DFT results

When B hopping along Si⁰-Si³⁺-O at a Si(110)/SiO2 interface, model A (entry 1: Si-Si 2.33 Å, Si-O-Si 125°) at -6.0% strain is calculated with PET-MAD (a learned potential), the final-state energy relative to the initial state of the hop is -1.11 eV and the migration barrier E<sub>m</sub> is 1.40 eV.
When P hopping along Si³⁺-O-Si⁴⁺ at a Si(110)/SiO2 interface, model A (across 19: Si-O-Si 143°) at +5.0% strain is calculated with HSE06 (VASP, on relaxed structures), the final-state energy relative to the initial state of the hop is 0.0122 eV and the migration barrier E<sub>m</sub> is 1.62 eV.
We ran PET-MAD (a learned potential) on the Si²⁺ → O → Si⁴⁺ hop of O in Si(001)/SiO<sub>2</sub> interface model B (across 32, Si–O–Si 168°, ε = +7.5%) and found that its final-state energy relative to the initial state of the hop is 0.000 eV and its migration barrier E<sub>m</sub> is 2.03 eV.